tetragonal LaMn2SiGeC (P4mm) | r²SCAN | DOS near EF (about ±0.2 eV): 0.466 states/eV per atom | spin polarization near EF: 9.20 % | polycrystalline shear modulus in the Voigt-Reuss-Hill approximation: 73.23 GPa | VRH Young's modulus: 174.7 GPa | elastic constant C11: 191.7 GPa | elastic constant C12: 58.63 GPa
orthorhombic lead sulfide (Cmcm), 8 GPa | r2SCAN+rVV10 | median optical transition energy E_med: 3.456 eV